Mo2NbHf3N6 (R3)
functional: SCAN+rVV10
density of electronic states g(E) within roughly 0.4 eV on either side of the Fermi level: 0.266 states/eV per atom